DFT results

When Li₂CdSiSeS₂Te (space group No. 1) is calculated with HSE (remark: doubtful: it includes the strain energy of another functional's geometry), the ΔH_mix relative to Li₂CdSiSe₃Te (Cm) and Li₂CdSiS₃Te (Cm) is -2.258 meV/atom.